{"compound": "SiOCH, modeled as methylated amorphous SiO₂ with 2.8 Si-CH₃ and 1.4 OH per nm²", "system": "tetrakis(dimethylamido)titanium adsorbed, in-plane cell area 1.45 nm²", "method": "transition-state theory on rev-vdW-DF2//r²SCAN+rVV10", "remark": "not checked against measurements; one patch of a glass that a learned potential made; the slab may have a lower form", "Arrhenius activation energy of molecular desorption (250 °C) [eV]": 0.78, "log10 of the rate constant of molecular desorption in s⁻¹ (150 °C)": 10.1, "log10 of the rate constant of molecular desorption in s⁻¹ (250 °C)": 11.9, "log10 of the rate constant of molecular desorption in s⁻¹ (350 °C)": 13.0}
{"compound": "a-Si₃N₄ with 4.3 NH₂/nm² and 4.3 NH/nm²", "system": "MoO2Cl2 adsorbed on a full inhibitor layer of dichlorodimethylsilane (bound by SiMe2Cl2 + H* → SiC2H6Cl* + HCl; 2.6 per nm²), in-plane cell area 1.16 nm²", "method": "transition-state theory on r²SCAN+rVV10", "remark": "not checked against measurements; one patch of a glass that a learned potential made; the slab has a lower form; with estimated vibrations", "Arrhenius activation energy of molecular desorption (400 °C) [eV]": 0.80, "log10 of the prefactor of molecular desorption in s⁻¹ (400 °C)": 18.8, "log10 of the rate constant of molecular desorption in s⁻¹ (250 °C)": 11.1, "log10 of the rate constant of molecular desorption in s⁻¹ (400 °C)": 12.8}
{"compound": "W(110) (clean surface)", "system": "Mo(CO)6 adsorbed on a full inhibitor layer of butanal (bound by butanal → C4H7O* + ½ H2; 4.0 per nm²), less one molecule per cell,, in-plane cell area 1.48 nm²", "method": "transition-state theory on optB88-vdW//r²SCAN+rVV10", "remark": "not checked against measurements; with estimated vibrations", "Arrhenius activation energy of molecular desorption (250 °C) [eV]": 0.84, "log10 of the rate constant of molecular desorption in s⁻¹ (150 °C)": 9.5, "log10 of the rate constant of molecular desorption in s⁻¹ (250 °C)": 11.4, "log10 of the rate constant of molecular desorption in s⁻¹ (350 °C)": 12.7}
{"compound": "Ru(0001) (clean surface)", "system": "AlCl3 adsorbed, in-plane cell area 1.01 nm²", "method": "transition-state theory on optB88-vdW//r²SCAN+rVV10", "remark": "not checked against measurements", "Arrhenius activation energy of molecular desorption (250 °C) [eV]": 2.15, "log10 of the rate constant of molecular desorption in s⁻¹ (150 °C)": -9.2, "log10 of the rate constant of molecular desorption in s⁻¹ (250 °C)": -4.3, "log10 of the rate constant of molecular desorption in s⁻¹ (350 °C)": -0.9, "log10 of the rate constant of molecular desorption in s⁻¹ (450 °C)": 1.4}
{"compound": "amorphous HfO2 with 6.7 OH per nm²", "system": "(cyclopentadienyl)trimethoxohafnium adsorbed on a full inhibitor layer of bis(dimethylamino)dimethylsilane (bound by SiMe2(NMe2)2 + H* → SiC4H12N* + C2H7N; 1.7 per nm²), less one molecule per cell,, 1.19 nm² cell", "method": "transition-state theory on HSE06-D3(BJ)//r²SCAN+rVV10", "remark": "not checked against measurements; one patch of a glass that a learned potential made; with estimated vibrations", "Arrhenius activation energy of molecular desorption (250 °C) [eV]": 1.96, "log10 of the rate constant of molecular desorption in s⁻¹ (150 °C)": 0.8, "log10 of the rate constant of molecular desorption in s⁻¹ (250 °C)": 5.2, "log10 of the rate constant of molecular desorption in s⁻¹ (350 °C)": 8.3}
{"compound": "OH-terminated amorphous Al₂O₃ (7.2 OH nm⁻²)", "system": "bis(ethylcyclopentadienyl)ruthenium adsorbed on a full inhibitor layer of ethanol (bound by EtOH + OH* → C2H5O* + H2O; 5.4 per nm²), less one molecule per cell,, in-plane cell area 1.11 nm²", "method": "transition-state theory on HSE06-D3(BJ)//r²SCAN+rVV10", "remark": "not checked against measurements; one patch of a glass that a learned potential made; the slab has a lower form; with estimated vibrations", "Arrhenius activation energy of molecular desorption (250 °C) [eV]": 0.79, "log10 of the rate constant of molecular desorption in s⁻¹ (150 °C)": 8.8, "log10 of the rate constant of molecular desorption in s⁻¹ (250 °C)": 10.6, "log10 of the rate constant of molecular desorption in s⁻¹ (350 °C)": 11.8}